Calculated properties

Formula & Theory & Interface separation energy [J m-2] & Shortest distance across the interface [angstrom] & Interface dipole barrier [eV] \\
\hline
BAs(111)A (F$\bar{4}$3m) on a WSe$_{2}$(0001) (P6$_{3}$/mmc) substrate, lattice match 2 & r²SCAN+rVV10 & 0.710 & 2.12 & -0.0842 \\